Computed values

MACE-MPA-0 (machine-learned potential) run on PdAuAgIn2 (space group P3m1, no. 156), in the NiAuAgIn2 lattice (remark: without LO-TO splitting) finished: highest optical phonon frequency at Γ = 183 cm-1
DFT (LDA) run on LiGaS2 (lithium gallium disulfide) (space group I-42d, no. 122) finished: CBM effective mass = 0.33 m0